{"compound": "Ga1 N1", "system": "substitutional cadmium impurity at the gallium site adjacent to a substitutional zinc impurity at the gallium site (Cd_Ga–Zn_Ga), charge 0, spin 1, about C1 symmetry, nucleus: N with 2 Ga at 1.91 to 1.93 Å, 1 Zn at 2.02 Å and 1 Cd at 2.17 Å, with the most spin", "method": "PBEsol on HSE06 geometries", "¹⁴N isotropic hyperfine coupling constant [MHz]": 6.16, "¹⁴N dipolar HFCC A_dip (A∥ = A_iso + 2A_dip) [MHz]": 6.29, "quadrupolar coupling constant CQ for nitrogen-14 [MHz]": 1.44, "spin density integrated over the atom's Voronoi cell [electrons]": 0.394}
{"compound": "Ga-Zn-O in the amorphous phase (Ga:Zn at. ratio 1:1)", "system": "O atom (bonded to 2 Ga and 2 Zn at 1.88 to 2.12 Å), pristine structure from quench run 4", "method": "HSE06 on r2SCAN geometries", "remark": "such values missed their lab check; a learned potential made the glass", "¹⁷O quadrupole coupling constant (C_Q) [MHz]": 3.72}
{"compound": "monoclinic HfO₂(1̄11) bearing 2.3 terminal OH and 2.3 bridging OH per nm² (hydroxylated)", "system": "reaction O-H* + GeCl4 → O-GeCl3* + HCl (first ligand exchange), cell area 1.31 nm²", "method": "HSE06-D3(BJ)//r2SCAN+rVV10", "remark": "r2SCAN+rVV10 missed its lab check on barriers; other bonds change too; the path ends above the lowest product, and the step's own rise may be far lower; the saddle may be that of another motion", "overall barrier height including desorption, max(Ej − Ei) over all states i and later states j [eV]": 1.82}
{"compound": "the aqueous cleavage of the Si-Sb bond of SiH2(OH)-SbH2 (a cluster model of antimony-doped silicon) by HF2⁻ with NH4⁺", "system": "3 further explicit waters, etchant at 1 mol/L, its parts already together, associative path", "method": "ωB97M-V/C-PCM//B3LYP-D4", "remark": "this method missed its lab check; in ωB97M-V/SMD it lies below a neighboring minimum, so is no barrier from that side", "Gibbs free energy of TS3 (H transfer) relative to the separated reactants at 25 °C [kJ mol⁻¹]": 19.2}
{"compound": "ordered AlSb₀.₁₂₅As₀.₈₇₅", "space_group": "F4̄3m", "system": "substitutional gold impurity at the aluminum site (Au_Al), ordered alloy, 16e site, first shell of 3 As and 1 Sb atoms, mean neighbour distance 2.49 Å", "method": "HSE06 hybrid DFT", "zero-phonon energy for electron capture at a centre of charge 0 [eV]": 1.10, "reorganisation energy λ for electron capture by a centre of charge 0 [eV]": 0.13, "⟨ħω⟩ (e⁻ capture, initial q = 0) [meV]": 34, "lower limit of the Huang-Rhys parameter for electron capture at q = 0": 3.9, "configuration-coordinate crossing-point barrier for electron capture by the 0 charge state [eV]": 1.79, "peak photon energy emitted if electron capture by the 0 charge state is radiative [eV]": 0.97}
{"compound": "NH₄⁺-assisted cleavage by F⁻ of the Si–O bond in a Si(OSiH₃)₃-OSiH₃ cluster representing SiO₂ in water", "system": "with 3 extra water molecules treated explicitly, 1 mol L⁻¹ preassembled etchant, via an associative pathway", "method": "B3LYP-D4/C-PCM", "remark": "this method missed its lab check", "ΔG at 25 °C from the lower to the upper of the two points defining the ωB97M-V barrier [kJ mol⁻¹]": 91.4}
{"compound": "gaseous SeH(OtBu)", "system": "name: (tert-butoxo)hydridoselenium", "method": "binary-encounter-Bethe (BEB) theory on G0W0 levels//ωB97X-D3(BJ)", "remark": "this method missed its lab check", "peak value of the total electron ionisation cross-section Q_ion [Å²]": 18.0}
{"compound": "amorphous oxide with a metal composition of In:Ga:Zn = 2:1:2", "system": "Ga atom (neighbours O at 1.79, 1.85 and 1.96 Å; nearest metal Zn at 2.88 Å; 1.83 Å from the defect) with the most spin in its sphere at an O vacancy with one H 3.8 Å away (charge 0; as H on metal; the missing O was bonded to 2 In and 1 Zn; the metals nearest to the vacant site are Zn at 1.6 Å, Ga at 1.8 Å, Zn at 2.2 Å, Zn at 3.1 Å and In at 3.1 Å)", "method": "r2SCAN meta-GGA", "remark": "not checked against measurements; a learned potential made the glass; this method's Ga and In couplings were 30 to 70% too small in two measured radicals; the isotropic part lacks core polarization; this form is never the stable one in HSE06", "⁶⁹Ga Fermi-contact hyperfine constant [MHz]": 1465, "principal ⁶⁹Ga hyperfine coupling constant of smallest magnitude [MHz]": 1401, "principal ⁶⁹Ga HFCC (middle in magnitude) [MHz]": 1408, "⁶⁹Ga hyperfine tensor eigenvalue of greatest magnitude [MHz]": 1587}
{"compound": "an O vacancy near the interface of amorphous Al2O3 on monolayer MoS2", "system": "2.1 Å into the amorphous Al2O3 from interface 1, total charge +1, reaction: H in the O vacancy → the vacancy + H on a nearby anion", "method": "r2SCAN+rVV10", "remark": "one path at one site in one model; an end point may not be fully relaxed; may include a change elsewhere in the stack; the path dips below its start; only H's modes are counted; not checked against measurements", "ZPE correction to the forward barrier (H) [eV]": -0.036, "zero-point energy contribution to the forward reaction barrier for deuterium [eV]": -0.026, "zero-point vibrational energy correction to the reverse activation barrier, ordinary hydrogen (¹H) [eV]": -0.150, "zero-point shift of the backward barrier, ²H [eV]": -0.106, "change in reaction energy due to zero-point energy, for hydrogen [eV]": 0.114, "zero-point energy contribution to ΔE of reaction, with deuterium [eV]": 0.081}
{"compound": "C", "space_group": "Fd3̄m", "system": "germanium on a lattice site adjacent to magnesium on a lattice site (Ge_C–Mg_C), charge -1, spin 1/2, about Cs symmetry, nucleus: C with 4 C at 1.55 to 1.58 Å, 2.56 Å from the atom with the most spin, mean of 2 alike", "method": "r2SCAN on HSE06 geometries", "remark": "in a test radical the isotropic part was over 25% off the all-electron value", "¹³C isotropic hyperfine parameter a_iso [MHz]": 20.5, "¹³C anisotropic hyperfine parameter b (A∥ = a + 2b) [MHz]": 1.43}
{"compound": "wurtzite AlN co-doped with Sr (4.17% of cation sites) and Si (4.17% of cation sites)", "system": "stress-free, one Al₄₄Sr₂Si₂N₄₈ SQS, homogeneous ferroelectric reversal along the path through the layered-hexagonal nonpolar reference", "method": "DFT-LDA", "remark": "not checked against measurements", "ferroelectric switching barrier [meV per formula unit]": 245.1, "energy of the polarization-reversed state with respect to the starting state, for a fixed dopant arrangement [meV per formula unit]": 4.4, "half the switched polarization along c [μC/cm²]": 134.0}
{"compound": "zinc blende Si₀.₅Ge₀.₅", "system": "substitutional cobalt impurity at the silicon site (Co_Si), an ordered alloy, charge -1, spin 1, about Cs symmetry, nucleus: Ge with 1 Co at 2.36 Å and 3 Si at 2.39 to 2.40 Å, 2.36 Å from the atom with the most spin", "method": "DD-PBE0 on HSE06 geometries", "remark": "the isotropic part lacks core polarization", "a_iso(⁷³Ge) [MHz]": -16.3, "anisotropic ⁷³Ge hyperfine coupling constant b (A∥ = a + 2b) [MHz]": -1.51}
{"compound": "SiH3CH3 adsorbed on Si-terminated NiSi2(111) precovered with 9.5 Cl per nm²", "system": "1.15 nm² cell", "method": "optB88-vdW//rev-vdW-DF2", "remark": "the same calculation in rev-vdW-DF2 missed its lab check on clean surfaces; the surface itself rearranges", "adsorption energy ΔE_ads (exothermic negative) [eV]": -0.33, "ΔE_ads relative to the clean surface (positive = weaker adsorption) [eV]": 0.01}
{"compound": "IrO2", "space_group": "P42/mnm", "system": "rutile-type structure, in shear on (001) along [010], other stresses relaxed", "method": "RPBE", "remark": "past the peak, where the crystal may have given way", "shear stress (true) at 38.5% applied shear strain [GPa]": 31.0}
{"compound": "Al3 Ni2", "space_group": "P3̄m1", "system": "freestanding 1.8-nm-thick (101̄0)-oriented thin film, 16-atomic-layer slab with two Al-terminated surfaces", "method": "RPBE on rescaled r2SCAN geometries", "density of states at the Fermi level [states/(eV atom)]": 0.278}
{"compound": "Al1 N1", "system": "substitutional palladium impurity at the aluminum site (Pd_Al), net charge -3 per defect, number density 1 x 10^20/cm^3, scattering by free charge carriers excluded", "method": "r2SCAN + T-matrix and Boltzmann transport", "remark": "this method missed its lab check on dopants that give free carriers; the defect's scattering is probably a little low", "average phonon-defect scattering rate at 2 THz due to force-constant changes only [ns⁻¹]": 0.99, "average phonon-defect scattering rate at 3 THz due to force-constant changes only [ns⁻¹]": 21, "average phonon-defect scattering rate at 4 THz due to force-constant changes only [ns⁻¹]": 28, "average phonon-defect scattering rate at 6 THz due to force-constant changes only [ns⁻¹]": 170, "average phonon-defect scattering rate at 8 THz due to force-constant changes only [ns⁻¹]": 190, "average phonon-defect scattering rate at 12 THz due to force-constant changes only [ns⁻¹]": 190}
{"compound": "glassy In₂O₃", "system": "O atom (bonded to 4 In; 3.59 Å from the defect) at interstitial H (charge +1; as a hydroxyl; nearest metals In at 2.4 Å, In at 2.4 Å, In at 2.5 Å, In at 2.7 Å and In at 3.5 Å)", "method": "r2SCAN meta-GGA", "remark": "not checked against measurements; a learned potential made the glass; the structure isn't a minimum in HSE06; without the cell's charged background, about 0.2 eV higher per unit of positive charge; with the core hole its sign may differ", "O 1s XPS binding energy shift (initial-state approximation) referenced to the mean of all O sites in the defect-free film [eV]": 0.33, "initial-state chemical shift of the O 1s XPS binding energy from the same atom's defect-free value [eV]": 0.25}
{"compound": "low-cristobalite SiO₂(101) (single-silanol coverage: 4.9 nm⁻²)", "system": "band of the torsion of OH bonded to Si (mixed with the torsion of OH bonded to B; one mode per cell) at the reacting site before the step B-O-H* + HfCl4 → B-O-HfCl3* + HCl (earlier: BCl3 binds at O-H and loses Cl as HCl, then H2O replaces the grafted group's Cl with OH, releasing HCl (twice)), 1.6 nm² surface cell", "method": "r2SCAN+rVV10", "remark": "such values missed their lab check in r2SCAN+rVV10", "band position (harmonic approximation) [cm^-1]": 559}
{"compound": "elementary step C5H6* → C5H5* + H* on the Al/Ru-terminated (110) surface of RuAl", "method": "optB88-vdW//rev-vdW-DF2", "remark": "not checked against measurements", "reaction energy relative to isolated adsorbed species, without coadsorbate interactions [eV]": -0.25}
{"compound": "single B adatom on the Pd(111) surface", "method": "RPBE", "remark": "not checked against measurements; the slab's magnetism may be an artefact", "atomic adsorption energy with respect to the isolated atom (negative means binding) [eV]": -6.090}
{"compound": "gas-phase silylation reaction IrCl(CO)₃ + SiHCl₃ → Ir(SiCl₃)(CO)₃ + HCl", "method": "PW6B95-D3(BJ)//ωB97X-D3(BJ)", "remark": "not checked against measurements", "relative enthalpy ΔH of the singlet TS in step 2 of 2 at 298 K (separated reactants as zero) [kJ mol⁻¹]": 51.3}
{"compound": "the reactant complex of the gas-phase ligand exchange IrCl3 + Al(C2H5)3 → Ir(C2H5)Cl2 + Al(C2H5)2Cl", "system": "triplet", "method": "ωB97M-V//ωB97X-D3(BJ)", "remark": "not checked against measurements; strong spin-orbit coupling is left out", "ΔH_298 with respect to the isolated reactants [kJ mol⁻¹]": -104.7}
{"compound": "orthorhombic antipolar HfO₂ (space group No. 61, Pbca) containing calcium on 6.25% of its cation sites and charge-balancing oxygen vacancies on 3.12% of its O sites", "system": "polar-phase (001) in-plane lattice, ε∥ = 0%, this phase in its lowest-energy epitaxial orientation, single quasirandom Hf₃₀Ca₂O₆₂ supercell", "method": "r2SCAN+rVV10", "CN_eff(Ca)": 5.8, "mean Ca bond length [Å]": 2.311, "CN_eff(Hf)": 6.6, "mean Hf bond length [Å]": 2.129, "CN_eff(O)": 3.4, "mean O bond length [Å]": 2.133}
{"compound": "aqueous cleavage of the Si-O bond of Si(OH)3-OH by acetic acid", "system": "microsolvated by 3 extra waters, 1 mol/L etchant, associative route", "method": "ωB97M-V/C-PCM//B3LYP-D4", "remark": "this method missed its lab check; rough, as its top isn't a saddle", "effective activation Gibbs energy at 25 °C (maximum rise above the lowest preceding minimum, reactants included) [kJ mol⁻¹]": 76.5, "log10 of the pseudo-first-order Eyring rate constant per bond in s⁻¹ at 25 °C and 1 mol/L etchant": -0.6}
{"compound": "first intermediate in the aqueous cleavage of the Si-O bond of Si(OSiH₃)F₂-OSiH₃ (a cluster model of SiO₂) by water", "system": "6 further explicit waters, in pure water, associative path; at this point: adduct", "method": "ωB97M-V/SMD//B3LYP-D4", "bond order (Wiberg) of the Si–O linkage to the departing fragment": 0.70, "IAO partial charge of the central Si [e]": 1.96, "leaving-oxygen IAO charge [e]": -1.02}
{"compound": "amorphous oxide with a metal composition of In:Ga:Zn = 2:1:3", "system": "Zn atom (bonded to 4 O; 2.92 Å from the defect) at an O vacancy holding one H (charge +1; as H on metal; the missing O was bonded to 2 In, 1 Ga and 1 Zn; nearest metals Ga at 1.7 Å, In at 2.2 Å, In at 2.5 Å, Zn at 2.5 Å and Ga at 3.2 Å)", "method": "r2SCAN meta-GGA", "remark": "not checked against measurements; a learned potential made the glass; without the cell's charged background, about 0.2 eV higher per unit of positive charge; with the core hole its sign may differ", "Zn 1s XPS binding energy shift (initial-state approximation) referenced to the mean of all Zn sites in the defect-free film [eV]": 0.35, "initial-state chemical shift of the Zn 1s XPS binding energy from the same atom's defect-free value [eV]": 0.05}
{"compound": "SiO2 on Si3N4", "system": "Si atom (bonded to 1 O at 1.63 Å and 3 N at 1.72 to 1.80 Å; bonded to the added O; 3.1 Å into the amorphous Si3N4 from the interface) at interstitial O (charge +1; spin moment 1 μB; 2.9 Å into the amorphous Si3N4 from the interface) in a stack", "method": "HSE06 ΔSCF", "remark": "atoms' shifts narrowly missed their lab check; one small model of the interface; the mean of any spin-split line; atoms move off their sites; the frozen core made Si's shifts 12% too large in test molecules", "Si 2p CLS vs. the same atom with the defect absent [eV]": 0.88}
{"compound": "B1 N1", "space_group": "F4̄3m", "system": "substitutional silicon impurity at the boron site adjacent to the nitrogen vacancy (Si_B–V_N), charge 0, spin 1, about C3v symmetry, nucleus: B with 3 N at 1.54 to 1.56 Å and 1 Si at 2.18 Å, 2.18 Å from the atom with the most spin, mean of 3 alike", "method": "r2SCAN on HSE06 geometries", "nuclear quadrupole coupling constant of ¹¹B [MHz]": 0.46, "spin density integrated over the atom's Voronoi cell [electrons]": 0.359}
{"compound": "amorphous In-Ga-Zn oxide (In:Ga:Zn = 1:4:1)", "system": "In atom (bonded to 5 O; 2.84 Å from the defect) at interstitial H (charge -1; as H on metal; nearest metals In at 1.8 Å, Ga at 2.2 Å, Ga at 2.5 Å, Ga at 2.7 Å and In at 2.8 Å)", "method": "r2SCAN meta-GGA", "remark": "such values missed their lab check, which had only other elements; a learned potential made the glass; usually not the lowest form at this charge; includes a lasting rearrangement of the glass", "C_Q (e²qQ/h) of ¹¹⁵In [MHz]": -189, "quadrupole asymmetry parameter η": 0.34}
{"compound": "gas-phase dissociative ionization e⁻ + YH(NEtMe)2 → Y(NEtMe)2⁺ (rearranged) + H + 2 e⁻", "method": "PBE0-D3(BJ)//ωB97X-D3(BJ)", "remark": "not checked against measurements", "thermodynamic threshold energy at 0 K [eV]": 7.76}
{"compound": "splitting of surface-bound HCOOH into surface-bound COOH and one hydrogen adatom on iridium (211) precovered with methylcyclopentadienyl at an areal density of 1.6 nm⁻²", "system": "supercell area of 1.82 nm²", "method": "r2SCAN+rVV10//rev-vdW-DF2", "remark": "not checked against measurements", "reaction energy relative to isolated adsorbed species, without coadsorbate interactions [eV]": -1.20}
{"compound": "Ga-Zn-O in the amorphous phase (Ga:Zn at. ratio 1:2)", "system": "O atom (bonded to 1 Ga and 2 Zn; 3.27 Å from the defect) at an O vacancy holding one H (charge -1; as H on metal; the missing O was bonded to 3 Ga; nearest metals Ga at 1.5 Å, Ga at 1.9 Å, Ga at 2.0 Å, Zn at 2.5 Å and Zn at 3.4 Å)", "method": "HSE06 on r2SCAN geometries", "remark": "such values missed their lab check; a learned potential made the glass; it may ionize in a larger cell; metals trap two of the electrons, and in HSE06 such forms are almost never as stable as charge +1", "¹⁷O quadrupole coupling constant (C_Q) [MHz]": 4.79}